antipolar orthorhombic (Pbca) Hf0.25Zr0.75O2 with Ba on 6.25% of the cation sites and compensating vacancies on 3.12% of the O sites, stress-free, one quasi-random Zr23Hf7Ba2O62 cell by r2SCAN+rVV10 -> effective coordination number of Ba 7.2, mean bond length of Ba 2.636 Å, effective coordination number of Zr 6.5, mean bond length of Zr 2.140 Å, effective coordination number of Hf 6.7, mean bond length of Hf 2.130 Å
a (111) superlattice of rock-salt SrO and BaO, 3 and 1 cation planes in turn, stress-free, space group R-3m by r2SCAN+rVV10 (remark: not checked against measurements) -> effective coordination number of Ba 6, largest displacement of Ba from its ideal site 0.00 Å, largest displacement of O from its ideal site 0.15 Å